Simulation summary

compound	symmetry	case	theory	remark	result
antiparallel bilayer PtSe₂ with AbC AcB stacking	-	site order: bottom to top, uppercase = anion	HSE06 on r2SCAN+rVV10 geometries	not checked against measurements	valence band edge vs. the vacuum level above the top surface (at 0.24 of the way along Γ→K) -5.571 eV; contribution of layer 1 from the bottom to the valence band maximum 52 %; contribution of layer 2 from the bottom to the valence band maximum 48 %; CB minimum w.r.t. the vacuum above the top surface (k at 0.50 of Γ→M) -4.347 eV; layer-projected weight of the conduction band minimum (CBM) on layer 1 from the bottom 46 %; layer-projected weight of the conduction band minimum (CBM) on layer 2 from the bottom 54 %
oxygen vacancy near the a-Al₂O₃/a-InGa₃Zn₂O₈ interface	-	6.5 Å from interface 2 in a-InGa₃Zn₂O₈, coordinated by 1 Ga, 2 In and 1 Zn	TASK	one site in one model; a nearby site is lower; a lower state of another sort isn't counted; not converged with the cell's size; a lower structure may be missing; the same calculation in HSE06 missed its lab check	effective U for charge state +1 -1.52 eV
free pair of neutral lithium and neon atoms	-	zero of energy at infinitely separated atoms, lowest electronic state obtained	scalar-relativistic r2SCAN	not checked against measurements	interatomic potential at 0.6 Å 71.49 eV; interatomic potential at 0.7 Å 44.00 eV; interatomic potential at 0.8 Å 26.52 eV; interatomic potential at 0.9 Å 15.89 eV; interatomic potential at 1 Å 9.519 eV; interatomic potential at 1.1 Å 5.714 eV
gaseous tris(isopropylcyclopentadienyl)lanthanum (La(iPrCp)3)	-	C atom (bonded to H, 2 C and La; C-C 1.41 Å, C-La 2.85 Å; one of 6 alike), isolated molecule	r2SCAN+rVV10	-	length of the C–H bond 1.08 Å
amorphous 2:1:3 indium-gallium-zinc oxide	-	O atom (bonded to 1 In, 1 Ga and 2 Zn; 2.82 Å from the defect) at interstitial H (charge +1; as a hydroxyl; nearest metals Zn at 2.5 Å, Zn at 2.5 Å, In at 2.7 Å, Zn at 2.7 Å and In at 3.0 Å)	DFT-r2SCAN	not checked against measurements; a learned potential made the glass; without the cell's charged background, about 0.2 eV higher per unit of positive charge; with the core hole its sign may differ	O 1s XPS binding energy shift (initial-state approximation) referenced to the mean of all O sites in the defect-free film 0.52 eV; initial-state O 1s core-level binding energy shift relative to the same atom in the defect-free structure 0.04 eV
amorphous Si₃N₄, surface groups: 4.3 NH₂/nm² + 4.3 NH/nm²	-	MoCl5 adsorbed on a full inhibitor layer of 1,2-ethanedithiol (bound by ethanedithiol + NH2* → C2H5S2* + NH3; 3.4 per nm²), 1.16 nm² surface unit cell	HSE06-D3(BJ)//r2SCAN+rVV10	not checked against measurements; one patch of a glass that a learned potential made; the reference layer relaxed to a lower form; the slab has a lower form	non-dissociative adsorption energy (negative if bound) -1.20 eV
chain-C6 adsorbed on Al/Rh-terminated RhAl(110)	-	chain-C6: a chain of bare carbon atoms	r2SCAN+rVV10//rev-vdW-DF2	the same calculation in rev-vdW-DF2 missed its lab check	formation energy ΔEf with respect to gaseous CH₄ and H₂ 12.48 eV
ordered Sc₀.₁₂₅Al₀.₈₇₅N	Cm, #8	P incorporated on the Al sublattice, atomically ordered alloy, substitution at the 2a Wyckoff site, 4 neighbouring N atoms, average site–N distance 1.91 Å	DFT-HSE06	-	P–N nearest-neighbour bond length for charge +2 1.67 Å; off-centre displacement of the P atom at charge +2 0.02 Å; P–N nearest-neighbour bond length for charge 0 1.72 Å; off-centre displacement of the P atom at charge 0 0.16 Å; P–N nearest-neighbour bond length for charge -1 1.70 Å; off-centre displacement of the P atom at charge -1 0.59 Å
gas-phase dissociative electron attachment e⁻ + YEtCl2 → YEtCl⁻ + Cl	-	-	ωB97M-V//ωB97X-D3(BJ)	not checked against measurements	thermochemical onset at 0 K 4.40 eV
dissociation of adsorbed CCN into C2* and N* on Si-terminated C54 TiSi₂(111)	-	-	optB88-vdW//rev-vdW-DF2	the same calculation in rev-vdW-DF2 missed its lab check; the surface itself rearranges; a much lower path may exist	intrinsic activation energy of the surface step, from the adsorbed reactant 1.23 eV
amorphous 4:2:3 indium-gallium-zinc oxide	-	O atom (bonded to 1 In, 1 Ga and 2 Zn; 2.59 Å from the defect) at interstitial H (charge -1; as H on metal; nearest metals Zn at 1.7 Å, In at 2.0 Å, Ga at 2.5 Å, Zn at 3.0 Å and In at 3.1 Å)	DFT-r2SCAN	such values missed their lab check; a learned potential made the glass; usually not the lowest form at this charge; includes a lasting rearrangement of the glass	¹⁷O QCC (C_Q) -1.79 MHz; asymmetry parameter of the nuclear quadrupole interaction 0.78
hexagonal La2O3	P-3m1	B migration by the vacancy mechanism, path: the lowest for long-range travel within one plane, on La's site, paired with a vacancy of La, charge -3	DFT-r2SCAN	a rival form or path lies close; not checked against measurements	lowest eigenvalue of the saddle-point elastic dipole tensor relative to the orientation-averaged ground state (positive for lattice expansion) -14.1 eV; ΔP2 (ΔP1 ≤ ΔP2 ≤ ΔP3), principal values of the saddle-point elastic dipole minus the orientation-averaged ground-state dipole, positive = expansive -7.1 eV; ΔP_max, largest principal elastic dipole of the transition state after subtracting the orientation-averaged ground-state dipole (positive for dilatation of the crystal) 4.8 eV
amorphous In-Ga-Zn oxide (In:Ga:Zn = 5:1:3)	-	O atom (bonded to 1 In and 2 Ga; 3.06 Å from the defect) at an O vacancy (charge +2; the missing O was bonded to 2 In, 1 Ga and 1 Zn; nearest metals In at 2.3 Å, In at 2.3 Å, Zn at 2.5 Å, Ga at 2.9 Å and In at 3.3 Å)	DFT-r2SCAN	such values missed their lab check; a learned potential made the glass; the structure isn't a minimum in HSE06; includes a lasting rearrangement of the glass	¹⁷O QCC (C_Q) 5.15 MHz; asymmetry parameter of the nuclear quadrupole interaction 0.56
substitutional N on the O site in amorphous In-Zn-O (In:Zn = 1:2)	-	avg. over sites	DFT-HSE06	a learned potential made the glass; not checked against measurements, and a related check on crystals missed	(+/−) transition level above the valence band 1.58 eV
BCl3 adsorbed on Mo(111)	-	-	RPBE//rev-vdW-DF2	the same calculation in rev-vdW-DF2 missed its lab check on binding energies	harmonic ΔG_ads at 200 °C, 10 Pa -0.34 eV; harmonic ΔG_ads at 300 °C, 10 Pa -0.09 eV; harmonic ΔG_ads at 400 °C, 10 Pa 0.14 eV
gas-phase reaction AsMe2(hmds) → AsMe2 + hmds	-	hmds: bis(trimethylsilyl)amido	a collision-limit estimate on PBE0-D3(BJ)	not checked against measurements	upper limit of log10 k∞ (k∞ in s⁻¹) at 200 °C -10.2; upper limit of log10 k∞ (k∞ in s⁻¹) at 300 °C -4.8; upper limit of log10 k∞ (k∞ in s⁻¹) at 400 °C -1.0
the reaction CH2CCH* → CH2* + CHC* on Si-terminated IrSi(011) (axes b < a < c)	-	-	harmonic transition-state theory on optB88-vdW//rev-vdW-DF2	the same calculation in rev-vdW-DF2 missed its lab check on barriers	base-10 logarithm of the forward reaction rate constant in s⁻¹ at 200 °C 0.4; base-10 logarithm of the forward reaction rate constant in s⁻¹ at 300 °C 2.7; base-10 logarithm of the forward reaction rate constant in s⁻¹ at 400 °C 4.3; log10 of the site-normalized backward rate constant in s⁻¹ at unit coverages, 300 °C 6.1
free pair of neutral niobium and lanthanum atoms	-	zero of energy at infinitely separated atoms, lowest electronic state obtained	scalar-relativistic PBE0	not checked against measurements	interatomic potential at 0.8 Å 632.3 eV; interatomic potential at 0.9 Å 400.6 eV; interatomic potential at 1 Å 260.2 eV; interatomic potential at 1.1 Å 168.2 eV; interatomic potential at 1.2 Å 109.7 eV; interatomic potential at 1.3 Å 70.70 eV
a single Mo adatom on Cu(111) under 1.5% of biaxial tension	-	-	r2SCAN+rVV10	-	distance to the closest Cu atom at the transition state for the easiest surface hop 2.53 Å; vertical distance above the clean surface's outermost atom at the saddle of the minimum-barrier hop 2.06 Å; q_Bader(TS), lowest-barrier hop 0.39 e; adatom local spin magnetic moment, magnitude, by Hirshfeld analysis at the saddle of the minimum-barrier hop 4.27 μ_B
a shorted capacitor of tetragonal (P4mm) PbTiO3 (001) between RuO2-ended SrRuO3(001) electrodes	-	17 cation planes thick, ending in PbO, cubic perovskite SrRuO3 strained to fit the film, abrupt single-domain model, with Ba in place of all the outermost cations at its top interface, polarized toward the top interface	TASK on r2SCAN+rVV10 geometries	the same calculation in HSE06 missed its lab check; carriers spilled into the film in r2SCAN+rVV10, so barriers and fields reflect a pinned band edge, not the interface	electron barrier height for polarization directed away from the interface 1.38 eV; EC − EF at the interface that the polarisation points towards -0.23 eV; p-type SBH (polarization away from the interface) 1.06 eV; hole barrier height for polarization directed toward the interface 2.67 eV
Ruddlesden-Popper-type Sr₂HfO₄	-	stress-free, space group P42/ncm, the ideal Ruddlesden-Popper cell's axes a ≤ b, single domain at 0 K and fixed strain	DFT (LDA)	-	static dielectric constant ε0 in the a direction 22.3; static εr along b 22.3; static dielectric constant along c 14.1
vapor-phase Y(OH)₂ splitting into neutral Y(OH) and OH fragments	-	-	PBE0-D3(BJ)//ωB97X-D3(BJ)	not checked against measurements	bond dissociation energy D_0 5.00 eV
normal spinel MgAl₂O₄	-	C incorporated on the O sublattice	r2SCAN with HSE06 band edges	-	ZPL (e⁻ capture at q = +1) 4.09 eV; structural relaxation energy after a defect of charge +1 captures an electron 1.30 eV; mean phonon energy of the q → q − 1 electron-capture transition with q = +1 79 meV; lower bound on the electron–phonon coupling strength (Huang–Rhys S) for electron capture at defect charge +1 16.4; classical barrier for nonradiative electron capture in the +1 charge state 1.51 eV; PL band width W(300 K) for electron capture by the +1 state 0.79 eV
polar orthorhombic (Pca21) ZrO2 with Y on 3.12% of the cation sites and F on 1.56% of the anion sites	-	stress-free, one quasi-random Zr31YO63F cell, uniform polarization reversal through the tetragonal structure	DFT-r2SCAN	not checked against measurements	switching barrier Eb 40.5 meV per formula unit; energy of the switched state relative to the initial state, with the dopant sites unchanged 3.2 meV per formula unit; Ps = ΔP/2 along the c axis 49.8 μC/cm²